DFT results

compound, symmetry, system, method, remark, result
Y₃ZnN(100), #63, slab thickness = 7.0 Å, HSE, -, density of states within about 0.4 eV of the Fermi energy 0.394 states/eV per atom
L12 FePd3, Pm-3m, -, GGA-PBEsol, -, mean atomic volume 14.0 A^3/atom
MgHg₃ZnTe₅(112̄0), #160, slab thickness = 6.8 Å, HSE, -, surface energy 0.20 J/m²
Sc3Si5, P31m, "neutral Si-on-Sc antisite, 24-atom cell, Sc-rich", r²SCAN+D3(BJ), -, defect formation energy 4.95 eV
PtAg₂(101̄1), #164, slab thickness = 6.9 Å, HSE, -, workfunction 4.53 eV
TaNbMo₂(110), #123, slab thickness = 9.0 Å, LDA, doubtful: it includes the strain energy of another functional's geometry, surface energy 3.01 J/m²
BaIrIn4, Pmma, "Ge substituting for In (next to 2 Ir), 1 in 16", r²SCAN, -, density of states within about 0.4 eV of the Fermi energy 0.288 states/eV per atom
AgInSe₂, #166, -, HSE, -, calculated energy gap between occupied and unoccupied states 0.195 eV